## gas-phase reaction Fe(CO)4(CNMe) → Fe(CO)3(CNMe) + CO, CNMe: methyl isocyanide
ωB97M-V//PBE0-D3(BJ) results
remark: this method missed its lab check; unsure, as CCSD(T) disagrees; a ground state's spin is unsure
Gibbs energy change on reaction at 500 K and 1 bar: 35 kJ mol⁻¹
Gibbs energy change on reaction at 700 K and 1 bar: -4 kJ mol⁻¹

## gas-phase reaction Mo(CO)5(PH3) → Mo(CO)4(PH3) + CO
ωB97M-V//PBE0-D3(BJ) results
remark: this method missed its lab check
Gibbs energy change on reaction at 500 K and 1 bar: 77 kJ mol⁻¹
Gibbs energy change on reaction at 700 K and 1 bar: 44 kJ mol⁻¹

## gas-phase reaction TiI4 + NH3 → TiI3(NH2) + HI
ωB97M-V//PBE0-D3(BJ) results
remark: not checked against measurements
Gibbs energy change on reaction at 500 K and 1 bar: 26 kJ mol⁻¹
Gibbs energy change on reaction at 700 K and 1 bar: 17 kJ mol⁻¹